DFT results

r²SCAN gives zinc silicon nitride (ZnSiN2) (R-3m, rhombohedral) (-0.5% [11-20] uniaxial strain) a calculated band gap of 2.89 eV.